Calculations on the (110) orthorhombic IrRh₃ surface (space group #47) (film thickness 10.9 Å) with SOGGA yield a work function of 5.3 eV.
Calculations on the (11-20) hexagonal Zr₄GeC₂S surface (space group #187) (film thickness 8.4 Å) with r2SCAN yield a work function of 3.2 eV.
With r2SCAN, we obtain for the (001) tetragonal Ir₈Al surface (space group #139) (film thickness 5.8 Å) a work function of 5.3 eV.
With LDA, we obtain for the (010) orthorhombic Hf₃Rh₂CuGaAl₂ surface (space group #38) (film thickness 18.5 Å) a work function of 4.0 eV.
With LDA, we obtain for the (100) surface of Cu2SnTe3 (space group Imm2) (6.5 Å film) a work function of 5.0 eV.
With v2-sregTM, we obtain for the (100) monoclinic Mo₃IrPt₂ surface (space group #10) (film thickness 14.6 Å) a work function of 5.1 eV.
Calculations on the (10-10) surface of CaSb (space group P63/mmc) (4.1 Å film) with PBEsol (remark: doubtful) yield a work function of 2.9 eV.
With LDA, we obtain for the (110) tetragonal Ti₂Fe surface (space group #139) (film thickness 10.4 Å) a work function of 4.2 eV.
With optB88-vdW, we obtain for the (010) orthorhombic Ca₄AuSnN₂ surface (space group #38) (film thickness 7.0 Å) a work function of 3.0 eV.
Calculations on the (110) tetragonal YSc₄ surface (space group #139) (film thickness 7.0 Å) with r²SCAN+SOC yield a work function of 2.9 eV.
Calculations on the (110) surface of Ta3Mo (space group Fm-3m) (9.2 Å film) with HSE06 yield a work function of 4.8 eV.
With PBEsol, we obtain for a thin film exposing the (110) face of LaYRhCu (thickness ~10 Å, Pr replacing the outermost La atoms) a work function of 2.9 eV.